| Crystal | Symmetry | System | Functional | Remark | Result |
|---|---|---|---|---|---|
| dissociative attachment process e + TeF6 → F + TeF5⁻ in the gas phase | - | - | PBE0-D3(BJ)//ωB97X-D3(BJ) | not checked against measurements | 0 K thermochemical threshold energy -1.12 eV |
| gas-phase ion-pair formation e⁻ + Zr(OMe)3(SMe) → Zr(OMe)3⁺ + SMe⁻ + e⁻ | - | - | B2GP-PLYP-D3(BJ)//ωB97X-D3(BJ) | not checked against measurements | 0 K thermochemical threshold energy 7.80 eV |
| Si dangling bond (backed by two Si and one Ge) with added F near the interface of HfO2/SiO2 on Si0.5Ge0.5(001) strained to Si | - | 0.6 Å into the Si0.5Ge0.5 from interface 1, the upper (001) face of Si0.5Ge0.5 against SiO2 | DFT-r2SCAN | one site in one model; the site was built around H, so may be tight; a lower structure may be missing; not checked against measurements | binding energy (positive if bound) relative to interstitial F 6.6 Å into the Si0.5Ge0.5 (Fermi level at the VBM of Si0.5Ge0.5) 2.89 eV; binding energy (positive if bound) relative to interstitial F 6.6 Å into the Si0.5Ge0.5 (Fermi level at mid-gap of Si0.5Ge0.5) 2.79 eV; binding energy (positive if bound) relative to interstitial F 6.6 Å into the Si0.5Ge0.5 (Fermi level at the CBM of Si0.5Ge0.5) 2.37 eV |
| wurtzite-type Zn0.67Mg0.33O containing Hf at 2.08% of cation sites and charge-balancing cation vacancies at 2.08% of cation sites | - | stress-free, one quasi-random Zn30Mg16HfO48 cell | r2SCAN+rVV10 | - | effective coordination number (ECN) of Zn 4.0; average bond distance of Zn to its bonded neighbors 1.971 Å; effective coordination number (ECN) of Mg 4.0; average bond distance of Mg to its bonded neighbors 1.964 Å; effective coordination number (ECN) of Hf 4.7; average bond distance of Hf to its bonded neighbors 2.022 Å |
| amorphous HfO2 with 6.7 F/nm² | - | reaction Hf(NMe2)4* → Hf vacancy + Hf(NMe2)4(g) at a top Hf atom (originally bonded to 5 F and 1 O), 1.19 nm² cell | RPBE//r2SCAN+rVV10 | not checked against measurements; a state may be metastable; one patch of a glass that a learned potential made; the surface is metastable, as it has a lower form | ΔE_des of the etch product 0.32 eV |
| In-Ga-Zn oxide (amorphous, 4:1:1 metal atomic ratio) | - | O atom (bonded to 3 In and 1 Ga; 2.46 Å from the defect) at an O vacancy holding one H (charge -1; as H on metal; the missing O was bonded to 4 In; nearest metals Ga at 1.7 Å, In at 1.7 Å, In at 1.8 Å, In at 3.2 Å and Zn at 3.6 Å) | HSE06 on r2SCAN geometries | such values missed their lab check; a learned potential made the glass; it may ionize in a larger cell; metals trap two of the electrons, and in HSE06 such forms are almost never as stable as charge +1 | ¹⁷O quadrupolar coupling constant C_Q 4.69 MHz |
| tetragonal (P42/nmc) Hf0.5Zr0.5O2 with Y on 6.25% of the cation sites, Ga on 6.25% of the cation sites and compensating vacancies on 3.12% of the O sites | - | stress-free, one quasi-random Hf14Zr14Y2Ga2O62 cell | r2SCAN+rVV10 | - | effective coordination number (ECN) of Y 7.8; average bond distance of Y to its bonded neighbors 2.320 Å; effective coordination number (ECN) of Hf 6.6; average bond distance of Hf to its bonded neighbors 2.130 Å; effective coordination number (ECN) of Zr 6.4; average bond distance of Zr to its bonded neighbors 2.143 Å |
| CF2 on clean β-Mo2N(001) | - | coverage 0.69 per nm², reacted: split into CF (on Mo) and F (on Mo), 1 C-F bond opened | r2SCAN+rVV10 | this method missed its lab check; the surface is metastable, as it has a lower form; other products may be lower | reactive adsorption energy from the gas (negative if exothermic) -5.09 eV |
| amorphous In-Ga-Zn oxide (In:Ga:Zn = 2:1:2) | - | O atom (neighbours In at 2.12 Å (which has 5 O), In at 2.16 Å (6 O), In at 2.21 Å (6 O), In at 2.25 Å (7 O)), defect-free, quenched sample 1, 1 eV broadening, energy scale calibrated to ZnO's measured peak | LAK with a full core hole on r2SCAN geometries | such values missed their lab check; a learned potential made the glass | O K-edge absorption onset at a cross section of 0.25 Mb 531.75 eV; O K-edge XAS centroid (528–548 eV) 538.56 eV; energy of the 1st of 3 peaks in the oxygen K-edge X-ray absorption spectrum 533.6 eV; absorption peak position E_peak at the O K edge (peak 2 of 3) 539.3 eV; hν at O K-edge XAS peak 3 of 3 547.1 eV |
| clean AlN(10-10) | - | surface Al atom (bonded to 3 N; 0.2 Å below the surface's top heavy atom; one of 6 alike) | r2SCAN on r2SCAN+rVV10 geometries | - | net Bader charge of the aluminum atom in the ground state 2.33 e; Al Bader charge (core-hole state, incl. hole charge) 2.50 e |
| alpha-Al2O3 | R-3c | substitutional Hf impurity at the Al site, in its lowest form at each charge | DD-r2SCAN | not checked against measurements | trap level Et − Ev (0/−1) 8.95 eV; dε(0/-1)/dP, referenced to the VBM 34 meV/GPa; pressure coefficient of EC − ε(0/-1) 16 meV/GPa |
| electron-induced dipolar dissociation of gaseous (CF3)2CHOH into CF3CHOH⁺ and CF3⁻ | - | parent molecule: hexafluoroisopropanol | PBE0-D3(BJ)//ωB97X-D3(BJ) | not checked against measurements | 0 K thermochemical threshold energy 10.36 eV |
| zinc blende AlAs | - | substitutional Nb impurity at the Al site | G0W0 from r2SCAN + r2SCAN relaxation energies | less sure for a partly filled d or f shell; a charge may not be stable; not converged with the cell's size; not checked against measurements | trap level Et − Ev (+2/+1) 0.46 eV |
| H2 on the (110) surface of molybdenum precovered with 6.2 bromine atoms per nm² | - | 1.12 nm² cell | RPBE//rev-vdW-DF2 | the same calculation in rev-vdW-DF2 missed its lab check on clean surfaces; it may split as it lands | E_ads − E_ads(clean surface), positive if weaker 0.14 eV |
| hydroxylated α-cristobalite SiO2(101) (single silanols, 4.9 OH/nm²) | - | band of the O-H stretch of OH bonded to Hf and Zr (one mode per cell) at the reacting site after the step Hf-O-H* + ZrCl4 → Hf-O-ZrCl3* + HCl (earlier: HfCl4 binds at O-H and loses Cl as HCl, then H2O replaces the grafted group's Cl with OH, releasing HCl (three times)), 1.6 nm² cell | rev-vdW-DF2 | not checked against measurements; the product may have lower forms | IR intensity per cell with the field normal to the surface 1.1 km/mol |
| Ru–CH2C(CH)CH2 bond cleavage in Ru(CH2C(CH)CH2)(CO)3*, yielding Ru(CO)3* and CH2C(CH)CH2*, on Ru(10-15) | - | - | rev-vdW-DF2 | this method puts whole depositions too far uphill | reaction energy with each species adsorbed separately -0.48 eV |
| Ir(100) with one Ir atom 1.8 Å below the surface replaced by Mg | - | - | RPBE on rescaled rev-vdW-DF2 geometries | the same calculation in rev-vdW-DF2 missed its lab check on pure metals; the real surface reconstructs, unlike this one | substitution energy of Mg for Ir relative to bulk Mg and bulk Ir -0.62 eV; seg. energy (ref. like site at depth 3.8 Å, negative favors this site) -0.07 eV |
| splitting of the adsorbed amidinate complex Al(CH3CH(CH2)CH3)(Me-amd) into Al(Me-amd) and CH3CH(CH2)CH3 adsorbates on RhAl(110) terminated by aluminum and rhodium | - | Me-amd: N,N'-dimethylacetamidinate | harmonic transition-state theory on rev-vdW-DF2 | this method missed its lab check on barriers | log10(k1/s⁻¹), forward step, T = 200 °C 7.5; log10(k1/s⁻¹), forward step, T = 300 °C 8.6; log10(k1/s⁻¹), forward step, T = 400 °C 9.4; base-10 logarithm of the per-site reverse rate constant in s⁻¹ at 300 °C and unit coverages 7.9 |
| ordered Hf0.5Zr0.5O2 | P-1 | substitutional Sb impurity at the Hf site, an ordered alloy, with the pure elements as reservoirs | r2SCAN with HSE06 band edges | not checked against measurements | formation energy for EF in the middle of the band gap 7.53 eV; ground-state defect charge for EF − EV = Eg/2 1 e |
| aqueous oxidation of the Si-C bond of Si(OSiH3)3-CH3 (a cluster model of a low-k organosilicate) by HO2⁻ | - | 3 further explicit waters, etchant at 1 mol/L, multistep oxidation | LC-ωPBE-D3(BJ)/SMD//B3LYP-D4 | this method missed its lab check | ΔG of the reactant complex vs. separated reactants (25 °C) 30.3 kJ/mol; Gibbs free energy of the first transition state (Si-O bond formation) relative to the separated reactants at 25 °C 51.4 kJ/mol; G_rel of the intermediate (adduct, 25 °C, separated reactants as reference) 26.2 kJ/mol; Gibbs energy of the second transition state relative to the separated reactants (C-O forms, Si-C breaks and O-O breaks, 25 °C) 147.9 kJ/mol; G(product complex) − G(separated reactants) at 25 °C -332.7 kJ/mol |
| diamond cubic Si | Fd-3m | substitutional Al impurity neighboring Fe in an interstitial position, charge +1, spin 2, about Cs symmetry, nucleus: Si with 4 Si at 2.34 to 2.36 Å, 4.81 Å from the atom with the most spin, mean of 2 alike | DFT-HSE06 | the isotropic part lacks core polarization | smallest-magnitude principal value of the ²⁹Si hyperfine tensor -2.31 MHz; ²⁹Si principal hyperfine coupling constant (intermediate in magnitude) -2.34 MHz; silicon-29 hyperfine interaction along the principal axis of strongest coupling -6.30 MHz |
| amorphous In-Zn oxide (In:Zn = 5:1) | - | O atom (bonded to 3 In and 1 Zn; 3.26 Å from the defect) at interstitial H (charge -1; as a hydroxyl; nearest metals In at 2.7 Å, In at 2.8 Å, In at 2.8 Å, In at 2.8 Å and In at 2.9 Å) | DFT-r2SCAN | not checked against measurements; a learned potential made the glass; metals trap two of the electrons, and in HSE06 such forms are almost never as stable as charge +1; includes a lasting rearrangement of the glass; without the cell's charged background, about 0.2 eV higher per unit of positive charge; with the core hole its sign may differ | O 1s binding energy shift in the initial-state approximation, relative to the O mean in the pristine film -0.47 eV; initial-state ΔBE(O 1s) vs. the same atom without the defect 0.01 eV |
| the reaction AlI* → Al* + I* on Al-terminated θ-CuAl2(001) | - | - | harmonic transition-state theory on rev-vdW-DF2 | this method missed its lab check on barriers | log10(k1/s⁻¹), forward step, T = 200 °C 11.4; log10(k1/s⁻¹), forward step, T = 300 °C 11.5; log10(k1/s⁻¹), forward step, T = 400 °C 11.6; base-10 logarithm of the per-site reverse rate constant in s⁻¹ at 300 °C and unit coverages 9.6; base-10 logarithm of the reactive sticking coefficient at 300 °C 0.0 |
| amorphous In-Ga-Zn oxide (In:Ga:Zn = 2:2:1) | - | O atom (bonded to 3 In at 2.04 to 2.07 Å), defect-free, quenched sample 2 | DFT-r2SCAN | such values missed their lab check; a learned potential made the glass | ¹⁷O quadrupolar coupling constant C_Q 3.97 MHz; asymmetry parameter of the nuclear quadrupole interaction 0.53 |
| reaction [Cu(H2O)6]²⁺ + H2NSO3⁻ ⇌ [Cu(H2NSO3)(H2O)5]⁺ + H2O in aqueous solution | - | ligand, in any protonation state: sulfamate | r2SCAN-D4/SMD//B3LYP-D4 with 12 explicit outer waters | the same calculation in ωB97M-V/SMD missed its lab check; the method's mean absolute error on like measurements is 1.9 log units | log K for binding at 25 °C 2.8 |
| an isolated pair of neutral Kr and Lu atoms | - | lowest electronic state found, positive if the Lu end is positive | scalar-relativistic r2SCAN | - | μ(R = 3.75 Å) -0.60 D |
| gaseous WOCl4(OH2)⁻ | - | doublet, anion of: aquatetrachlorooxotungsten | ωB97X-D3(BJ) | - | zero point energy (ZPE) 0.916 eV |
| wurtzite GaN | - | substitutional As impurity at the N site, neutral | DFT-PBEsol | - | interatomic separation r(As-Ga) for the 3 Ga atoms closest to As 2.24 Å; force constant k of the As–Ga stretch (3 nearest Ga atoms) 13.4 eV/Å²; separation between arsenic and its 4th closest neighboring gallium atom 2.26 Å; bond-stretching force constant k between As and its 4th closest Ga atom 12.1 eV/Å² |
| gas-phase dissociation SiH3(hmds)⁺ → SiH2(hmds) + H⁺ | - | hmds: bis(trimethylsilyl)amido | ωB97M-V//ωB97X-D3(BJ) | not checked against measurements | dissociation energy at 0 K 9.02 eV |
| HfAl | Cmcm | interstitial Cl | LAK + defect scattering theory | not checked against measurements | direction-averaged residual resistivity per atomic percent in the dilute limit 27.7 μΩ cm per at.% |
| In-Ga-Zn oxide (amorphous, 2:1:3 metal atomic ratio) | - | O atom (neighbours Zn at 2.02 Å (which has 4 O), In at 2.11 Å (4 O), In at 2.24 Å (6 O), In at 2.30 Å (6 O); 5.44 Å from the defect) at an O vacancy (charge +1; the missing O was bonded to 2 In, 1 Ga and 1 Zn; nearest metals In at 2.4 Å, In at 2.4 Å, Zn at 2.5 Å, Ga at 2.7 Å and Ga at 3.2 Å) | LAK on r2SCAN geometries | a learned potential made the glass; it may ionize in a larger cell; this form is never the stable one in HSE06 | l = 0 component of the spin population in the atom's PAW augmentation sphere 0.007 electrons; l = 1 projected spin population in the atom's PAW augmentation sphere 0.065 electrons |
| gas-phase reaction La(NEtMe)3 + NH3 → La(NH2)(NEtMe)2 + HNEtMe | - | - | transition-state theory on PBE0-D3(BJ) | not checked against measurements; the saddle lies below the separated products; the reactants first form a complex; the barrier from the reactants' complex may be much higher | log10 of the effective first-order rate constant in s⁻¹ for 100 Pa of coreactant at 300 °C 6.3; log10 of the effective first-order rate constant in s⁻¹ for 100 Pa of coreactant at 400 °C 5.7 |